First-principles data

Compound; Symmetry; Case; Method; Remark; Result
Ge(111) terminated with one H per outermost Ge atom; -; etch step (*Ge)3Ge(CH3) + HCl(g) → (*Ge)2GeCl(CH3) + *GeH (HCl breaking the Ge-Ge back bond), 1.25 nm² supercell; RPBE//r2SCAN+rVV10; "r2SCAN+rVV10 missed its lab check on barriers; a lower path may exist"; "activation barrier (from the adsorbed state) 2.04 eV; transition-state energy (relative to the separated reactants) 2.07 eV; reverse barrier 1.05 eV; overall barrier (largest rise from any state to a later one) 2.07 eV"
wurtzite Zn0.67Mg0.33O in which Na replaces 8.33% of the cations and 4.17% of the O sites are left vacant for charge compensation; -; stress-free, Zn28Mg16Na4O46 SQS supercell, one configuration; r²SCAN; the same calculation in HSE06 missed its lab check; computed band gap (counting any defect levels) 1.85 eV
HZO; Pc, monoclinic; Ga–Y defect pair (Ga_Hf–Y_Hf), polar orthorhombic phase, Hf and Zr in alternate (001) planes, charge -1, spin 1/2, about C1 symmetry, nucleus: Hf with 7 O at 2.05 to 2.24 Å, 3.64 Å from the atom with the most spin; r2SCAN on HSE06 geometries; "a lower, rearranged state exists; the isotropic part lacks core polarization"; "isotropic ¹⁷⁷Hf hyperfine coupling a -10.6 MHz; axial ¹⁷⁷Hf hyperfine coupling b (A∥ = a + 2b) 0.24 MHz"
reaction Ti(C6H6)2* → Ti(cyclo[CCHCHCHCHCH])(C6H6)* + H* on Si-terminated C54-TiSi2(111) precovered with 3.9 N(CH3)2 per nm²; -; supercell area of 1.82 nm²; RPBE//rev-vdW-DF2; "the surface itself rearranges; the layer rearranges into a higher form than its reference, and a lower one may exist; the search may have missed a lower arrangement of the layer; it binds differently on the clean surface"; energy of the transition state less that on the clean surface, both relative to the gas 2.90 eV
methanol adsorbed on clean Ru(10-10); -; intact molecule, surface coverage 1.09 nm^-2; vdW-DF2; -; shortest bond from adsorbate O to surface Ru 2.33 Å
substitutional Cl on the O site in amorphous In-Zn-O (In:Zn = 2:1); -; -; HISS; "a learned potential made the glass; not checked against measurements; only 4 of 8 sites gave a value; a lower hop is often missed; one hop doesn't show how mobile it is; the sites that gave a value needn't be typical"; standard deviation over sites of the lowest single-hop barrier (charge +1, Cl moves to another place) 1.13 eV
gas-phase dissociation VCl3(OSiMe3)⁺ → VCl3 + OSiMe3⁺ (rearranged); -; -; ωB97M-V//ωB97X-D3(BJ); not checked against measurements; dissociation energy at 0 K 1.31 eV
bulk GaAs (F-43m) in which 1.56% of the gallium sites are occupied by hafnium (impurity density 3.4×10²⁰ cm⁻³); -; periodic dopants in the neutral charge state, lattice vectors of the r2SCAN-relaxed undoped host, spin-orbit effects omitted; LAK on r2SCAN geometries; not checked against measurements; "mean energy of the minority-spin Hf d level in the conduction band (above the valence band edge) 2.09 eV; bottom of the minority-spin Hf d level in the conduction band (above the valence band edge) 1.91 eV; top of the minority-spin Hf d level in the conduction band (above the valence band edge) 2.24 eV; filling of the minority-spin Hf d level in the conduction band 0.0 %; share on Hf of the minority-spin Hf d level in the conduction band 41 %"
reaction AlH3(N(CH3)3)* → AlH2(N(CH3)3)* + H* on Al-terminated γ-TiAl(110) precovered with 7.3 Br per nm²; -; supercell area of 1.37 nm²; optB88-vdW//rev-vdW-DF2; "the same calculation in rev-vdW-DF2 missed its lab check on clean surfaces' barriers; the layer has a lower arrangement that the search missed; the surface itself rearranges; counts from the reactant's rearranged layer; the top may be too high, as its layer is in a higher form than the reactant's; may include a further rebuilding of the surface; it binds differently on the clean surface"; energy of the transition state less that on the clean surface, both relative to the gas -0.15 eV
hexagonal titanium diboride; P6/mmm, hexagonal; Ir substitutional on Ti (Ir_Ti), chemical-potential range limited by precipitation of the pure elements or by vacancies forming spontaneously, without other compounds as competing phases; RPBE on r2SCAN geometries; "not checked against measurements; may not be converged with the cell's size"; "solution energy (Ti-rich, Ir from bulk Ir) 4.90 eV; solution energy (B-rich, Ir from bulk Ir) 1.80 eV"
HfI4 + GeH4 → HfHI3 + GeH3I TS (ligand exchange, gas phase); -; on the S = 0 spin surface; ωB97X-D3(BJ); -; "Ge-I distance (forming bond) 2.71 Å; Ge-I Mayer bond order (forming bond) 0.67"
sodium-doped HfO2 in the polar Pca2_1 phase, Na on 6.25% of cation sites with compensating V_O on 4.69% of O sites; -; σ = 0, Hf30Na2O61 SQS (one configuration), monodomain, direction 1 = longest axis, direction 3 = +P defined from the fluorite structure; r2SCAN+rVV10; "not checked against measurements; functionals disagree widely"; "piezoelectric constant d33 0.4 pm/V; piezoelectric constant d33,f of a clamped film (along c) 0.27 pm/V"
gaseous NiCp; -; name: (cyclopentadienyl)nickel; G0W0@ωB97X-D3(BJ)//ωB97X-D3(BJ); not checked against measurements; "binding energy of occupied level 13 (counted from the highest, with levels of like energy grouped) 10.7 eV; binding energy of occupied level 14 (counted from the highest, with levels of like energy grouped) 12.7 eV; binding energy of occupied level 15 (counted from the highest, with levels of like energy grouped) 13.0 eV; binding energy of occupied level 16 (counted from the highest, with levels of like energy grouped) 13.4 eV; binding energy of occupied level 17 (counted from the highest, with levels of like energy grouped) 13.4 eV; binding energy of occupied level 18 (counted from the highest, with levels of like energy grouped) 13.5 eV"
amorphous ZrO2/amorphous Al2O3 heterostructure; -; "O vacancy (charge +2; 0.5 Å into the amorphous Al2O3 from the interface; nearest its centre are O at 1.5 Å, Al at 2.0 Å and O at 2.0 Å) in a stack"; PBEsol on HSE06 geometries; "atoms' shifts narrowly missed their lab check; one small model of the interface; includes a wider rearrangement of the stack"; "initial-state O 1s binding-energy shift caused by the defect (one atom 3.3 Å from the defect's centre, the highest in value of 3 sorts there) 0.27 eV; initial-state O 1s binding-energy shift caused by the defect (one atom 3.5 Å from the defect's centre) 0.31 eV; initial-state Zr 3d binding-energy shift caused by the defect (one atom 3.6 Å from the defect's centre) 0.50 eV; initial-state O 1s binding-energy shift caused by the defect (one atom 3.6 Å from the defect's centre) 0.39 eV; initial-state O 1s binding-energy shift caused by the defect (one atom 3.7 Å from the defect's centre) 0.07 eV"
clean MgO(100) surface with an adsorbed Re_4 cluster; -; no chemical reaction with the support; GGA-PBEsol; the same calculation in r2SCAN+rVV10 missed its lab check; energy of the heaped or upright form less the flat-lying form 0.62 eV
tetragonal (P42/nmc) ZrO2 with Ba on 3.12% of the cation sites and W on 3.12% of the cation sites; -; stress-free, one quasi-random Zr30BaWO64 cell; HSE06 on r2SCAN+rVV10 geometries; not checked against measurements; "highest filled level relative to the polar Pca21 phase's (aligned at the anions) -0.20 eV; lowest empty level relative to the polar Pca21 phase's (aligned at the anions) 0.36 eV"
a-SiO2 with 4.1 surface OH sites per nm²; -; "band of the symmetric Si-C stretch of CH3 bonded to Si (mixed with the motion of the slab's own bonds; symmetric Si-O stretch of O bonded to two Si; one mode per cell) at the reacting site after the step O-H* + SiMe3(NMe2) → O-SiMe2(NMe2)* + CH4, 1.5 nm² surface cell"; GGA-PBEsol; "such values missed their lab check in r2SCAN+rVV10; one small patch, and a learned potential made the glass; the product may have lower forms; less sure, as it couples to atoms that were held"; harmonic wavenumber 705 cm-1
amorphous Si2N2O surface with 1.7 NH2/nm², 3.4 OH/nm² and 3.4 NH/nm²; -; "etch step (*NH)(*O)SiF2 + HF(g) + H2O(g) → (*NH)SiF3 + *OH + H2O(g) (HF breaking the Si-O back bond, with H2O as the proton's relay; once the site has reacted with 1 HF), reactive Si, pre-reaction bond lengths F 1.58, F 1.60, O 1.62, N 1.68 Å, 1.62 Å bond broken, 1.18 nm² supercell"; RPBE//r2SCAN+rVV10; "not checked against measurements; its edge-sharing tetrahedra may be unusually reactive; one patch of a glass that a learned potential made; one site of one small amorphous model; the surface is metastable, as it has a lower form"; "reaction energy (from the separated reactants to the separated products) -0.22 eV; reaction energy (from the separated reactants to the adsorbed products, before desorption) -0.04 eV"
HfS2 (P-3m1) with Cl replacing 5.56% of the S atoms, i.e. 1.7×10²¹ Cl atoms per cm³; -; charge-neutral periodic doped supercell of the layered bulk, at the pristine r2SCAN+rVV10 lattice parameters; r2SCAN on r2SCAN+rVV10 geometries; the same calculation in HSE06 missed its lab check; change from spin-orbit coupling in the optical effective mass (undoped host with as many electrons in rigid bands) 0.0 %
monoclinic HfO2; P21/c; Lu on Hf's site next to interstitial Cu, charge +1, spin 1/2, about C1 symmetry, nucleus: Hf with 7 O at 2.05 to 2.24 Å and 1 Cu at 2.55 Å, 2.55 Å from the atom with the most spin; HSE; "hardly checked against measurements for such a metal; the isotropic part lacks core polarization"; "isotropic ¹⁷⁷Hf hyperfine coupling a -5.70 MHz; axial ¹⁷⁷Hf hyperfine coupling b (A∥ = a + 2b) -0.31 MHz"
Ga3≡N• dangling bond near the Si3N4/polar GaN interfaces; -; 0.8 Å into the GaN from interface 2, the N face, (000-1), of GaN against Si3N4, total charge 0, reaction: N• + H2 → N-H + H; r²SCAN; "one path at one site in one model; not checked against measurements"; reaction energy from separated reactants to separated products -0.10 eV
amorphous In-Ga-O with In:Ga = 1:5; -; "H atom (neighbours Ga at 1.54 Å (which has 3 O), Ga at 2.02 Å (5 O); nearest O at 2.32 and 2.46 Å) at an O vacancy holding one H (charge 0; as H on metal; the missing O was bonded to 3 Ga; nearest metals Ga at 1.9 Å, Ga at 1.9 Å, Ga at 2.5 Å, Ga at 3.3 Å and Ga at 3.5 Å)"; r²SCAN; "a learned potential made the glass; this form is never the stable one in HSE06"; net s spin on the atom (in its PAW sphere) 0.001 electrons
TiO2 glass; -; reaction Ti-O + CH3OH → Ti-OCH3 + H-O of one molecule with one Ti-O bond, minimum over the sampled bonds of this type; rev-vdW-DF2 on r2SCAN+rVV10 geometries; "the same calculation in r2SCAN+rVV10 missed its lab check on reaction energies; a learned potential made the glass; the search is unsure in glasses with a metal; the attacked bond doesn't fully break; includes a lasting rearrangement of the glass"; reaction energy (from the free gas and the empty glass, negative if favourable) 0.04 eV
lead diffusing through bulk rhodium; -; -; GGA-PBEsol; the same calculation in r2SCAN missed its lab check; "energy of the substitutional Pb above the most stable state of Pb there 0.00 eV; energy of the pair of substitutional Pb and a vacancy on Rh sites above the most stable state of Pb there 1.50 eV"